Calculated properties

amorphous SiO2 with 4.1 OH per nm², band of the bend of OH bonded to Hf and Si (mixed with the Si-O stretch of O bonded to Hf and Si; one mode per cell) at the reacting site after the step O-H* + O-Hf(OH)3* → (O)2Hf(OH)2* + H2O (earlier: HfCl4 binds at O-H and loses Cl as HCl, then H2O replaces the grafted group's Cl with OH, releasing HCl (three times)), 1.5 nm² cell by rev-vdW-DF2 (remark: not checked against measurements; one small patch, and a learned potential made the glass; the product may have lower forms) => infrared intensity I_⊥ (per cell, field perpendicular to the surface plane) 15 km/mol